Simulation summary

GGA-PBEsol gives rhombohedral Co₂PdSn₄ in R-3m an elastic stiffness coefficient c33 of 188.9 GPa, an elastic stiffness coefficient c44 of 76.11 GPa, a Hill-averaged Poisson ratio of 0.316, a polycrystalline longitudinal sound velocity of 4.587 km s⁻¹, a vt (polycrystal) of 2.379 km s⁻¹ and a Debye temperature ΘD from the average sound velocity of 299.8 K. PET-OMAD-S (machine-learned potential) predicts that BaCdO2 in R-3m has a G_VRH of 20.64 GPa, a Young's modulus E in the Hill approximation of 57.73 GPa, an elastic stiffness coefficient c11 of 126.3 GPa, an elastic stiffness coefficient c12 of 91.96 GPa, an elastic stiffness coefficient c13 of 66.38 GPa and an elastic stiffness coefficient c33 of 149.4 GPa. GGA-PBEsol predicts that orthorhombic PtSbTe in Pmn2₁ has a density of states N(E) averaged over approximately EF ± 0.2 eV of 0.519 states/eV per atom, a G_VRH of 28.84 GPa, a Young's modulus E in the Hill approximation of 79.27 GPa, a Hill-averaged Poisson ratio of 0.374, a polycrystalline longitudinal sound velocity of 3.780 km s⁻¹ and a vt (polycrystal) of 1.695 km s⁻¹. DFT-LDA predicts that ScRhZn2 in I4/mmm has a density of states N(E) averaged over approximately EF ± 0.2 eV of 0.309 states/eV per atom and a ⟨vF⟩ of 6.897 10⁵ m/s. BEEF-vdW predicts that orthorhombic RbH₂I in Pmmn (remark: doubtful: it relaxed to a cell whose proportions differ from the given one's by over 8%) has a cell volume per atom of 33.6 Å³/atom. evGW0@r2SCAN predicts that tetragonal Cs₂POF₅ in I4mm has a calculated VBM–CBM gap of 8.28 eV. HSE03 gives tetragonal InTiGa₂ in P4/mmm a cell volume per atom of 17.5 Å³/atom. r2SCAN meta-GGA gives cubic CaHe₂HfF₆ in Fm-3m (remark: doubtful) a harmonic mean of the directional hole effective masses of 4.646 mₑ.